Computed values

Q: What does r²SCAN give for a monoclinic bismuth scandium oxide(010) slab (space group C2/m) (outermost layer BiScO3, subsurface BiScO3, from the bulk band edges)?
A: The ionization potential (IP) is 5.00 eV.

Q: What does r²SCAN give for a monoclinic CaGa4O7(100) slab (space group C2/c) (outermost layer half a layer of CaO, subsurface 2 O, from the bulk band edges)?
A: The ionization potential (IP) is 6.38 eV.

Task: estimate the HSE result for a tetragonal Ga2TeSe4(110) slab (space group I4/m) (outermost layer half a layer of Te, subsurface Se, from the bulk band edges).
Answer: ionization potential (IP) 5.68 eV

Q: What does r²SCAN+U give for a monoclinic BaMgMnF7(12-1) slab (space group P21/c) (outermost layer 4 F, subsurface F, from the bulk band edges)?
A: The ionization potential (IP) is 7.29 eV.

Q: What does HSE give for the (001) surface of NaAu(CN3S2)2·3H2O (space group P-1) (ending in H over O, from the bulk band edges)?
A: The ionization potential (IP) is 5.27 eV.

Q: What does r²SCAN+U give for a rhombohedral nickel(III) fluoride(10-11) slab (space group R-3) (outermost layer F, subsurface Ni, from the bulk band edges) (remark: The electron affinity lies outside the usual range, so it may be wrong)?
A: The ionization potential (IP) is 9.81 eV.

Q: What does HSE give for an orthorhombic Ba2ZnAs2(011) slab (space group Ibam) (outermost layer As, subsurface Ba, from the bulk band edges)?
A: The ionization potential (IP) is 3.71 eV.

Q: What does HSE give for an orthorhombic germanium oxide(010) slab (space group Pna21) (outermost layer O, subsurface Ge, O and O, from the bulk band edges)?
A: The ionization potential (IP) is 11.14 eV.

Q: What does r²SCAN+rVV10 give for an orthorhombic Ba2HgS3(101) slab (space group Pnma) (outermost layer Hg, subsurface 2 S, from the bulk band edges)?
A: The ionization potential (IP) is 5.51 eV.

Task: estimate the r²SCAN result for a monoclinic InF2(11-1) slab (space group C2/c) (outermost layer half a layer of In, subsurface F, from the bulk band edges).
Answer: ionization potential (IP) 5.57 eV

Q: What does r²SCAN+rVV10 give for a trigonal CaZn2Sb2(10-12) slab (space group P-3m1) (outermost layer Sb, subsurface Zn, from the bulk band edges)?
A: The ionization potential (IP) is 4.30 eV.

Q: What does HSE give for a trigonal YAl3Cl12(10-10) slab (space group P3112) (outermost layer 2 Cl, subsurface 2 Cl (out of YCl2), 2 Al, 2 Cl, 2 Cl, 2 Cl and Y2Cl6, from the bulk band edges)?
A: The ionization potential (IP) is 9.33 eV.

Q: What does r²SCAN+rVV10 give for a monoclinic Cu2CdGeTe2Se2(100) slab (space group C2) (outermost layer half a layer of Cu, subsurface TeSe, from the bulk band edges)?
A: The ionization potential (IP) is 4.68 eV.

Task: estimate the HSE result for an orthorhombic silver(I) sulfide(102) slab (space group Cmcm) (outermost layer Ag2S, subsurface Ag2S, from the bulk band edges).
Answer: ionization potential (IP) 6.13 eV

Q: What does HSE give for an orthorhombic ordered MgSe0.75S0.25(010) slab (space group Pmn21) (outermost layer Mg2SeS, subsurface Mg2Se2, from the bulk band edges)?
A: The ionization potential (IP) is 6.91 eV.

Task: estimate the HSE result for a (10-12)-oriented surface of pyromorphite (lead chloride phosphate) (outermost layer O (out of Pb2O), subsurface half a layer of Pb2O2, O, half a layer of Pb2P2O2, half a layer of Pb2O2, 2 Pb (out of Pb2O) and O, from the bulk band edges).
Answer: ionization potential (IP) 6.85 eV

Task: estimate the r²SCAN+rVV10 result for a triclinic CuP10(100) slab (space group P-1) (outermost layer 4 P, subsurface 3 P, from the bulk band edges).
Answer: ionization potential (IP) 5.14 eV

Task: estimate the HSE result for a hexagonal Na6CoS4(10-10) slab (space group P63mc) (outermost layer Na, subsurface 2 Na, from the bulk band edges).
Answer: ionization potential (IP) 4.06 eV

Task: estimate the HSE result for the (001) surface of Cd3SiO5 (space group P4/nmm) (ending in half a plane of Cd over O, from the bulk band edges).
Answer: ionization potential (IP) 5.50 eV

Task: estimate the HSE result for an orthorhombic LiB6C(011) slab (space group Amm2) (outermost layer 2 C, subsurface Li, from the bulk band edges).
Answer: ionization potential (IP) 5.70 eV

Q: What does r²SCAN+rVV10 give for a monoclinic Ba2Al2S5(110) slab (space group C2/c) (outermost layer S, subsurface Ba, from the bulk band edges)?
A: The ionization potential (IP) is 5.59 eV.

Q: What does r²SCAN+rVV10 give for a monoclinic C10H12Co2N2O10(010) slab (space group P21/c) (outermost layer half a layer of H, subsurface half a layer of CN, half a layer of CH, half a layer of CH, H, half a layer of CN, H, C, O, O, half a layer of H and C, from the bulk band edges)?
A: The ionization potential (IP) is 5.04 eV.

Q: What does HSE give for the (111) surface of half-Heusler YPdSb (space group F-43m) (ending in Sb over Pd, from the bulk band edges)?
A: The ionization potential (IP) is 5.03 eV.

Q: What does HSE give for a spinel Y2MgSe4(100) slab (outermost layer half a layer of Mg, subsurface Y2Se4, from the bulk band edges)?
A: The ionization potential (IP) is 5.92 eV.

Q: What does HSE give for an orthorhombic BeGeAsP(110) slab (space group I212121) (outermost layer As, subsurface BeGe, from the bulk band edges)?
A: The ionization potential (IP) is 5.50 eV.

Task: estimate the r²SCAN result for an orthorhombic SrCuV2O7(100) slab (space group Pnma) (outermost layer O, subsurface O and V, from the bulk band edges).
Answer: ionization potential (IP) 8.55 eV

Task: estimate the r²SCAN+rVV10 result for a trigonal arsenic(III) selenide(10-11) slab (space group P-3m1) (outermost layer As, subsurface 3 Se, from the bulk band edges).
Answer: ionization potential (IP) 5.05 eV

Task: estimate the r²SCAN+U+rVV10 result for a (100)-oriented surface of monoclinic potassium tetrachlorocobaltate(II) (space group P21/c) (outermost layer K, subsurface Cl, from the bulk band edges).
Answer: ionization potential (IP) 6.09 eV

Task: estimate the r²SCAN result for a cubic dysprosium(III) oxide(111) slab (space group Ia-3) (outermost layer 3 O, subsurface 3 O and 3 O, from the bulk band edges) (remark: 4f levels left out).
Answer: ionization potential (IP) 6.23 eV

Q: What does HSE give for an orthorhombic Gd3RuO7(001) slab (space group Cmcm) (outermost layer half a layer of O, subsurface half a layer of GdRu, half a layer of O and Gd2O3, from the bulk band edges)?
A: The ionization potential (IP) is 6.25 eV.

Task: estimate the r²SCAN result for a monoclinic YAsP4(100) slab (space group P21/m) (outermost layer Y, subsurface As, from the bulk band edges).
Answer: ionization potential (IP) 5.03 eV

Q: What does HSE give for the (10-11) surface of CaMg2As2 (space group P-3m1) (ending in Mg over As, from the bulk band edges)?
A: The ionization potential (IP) is 4.04 eV.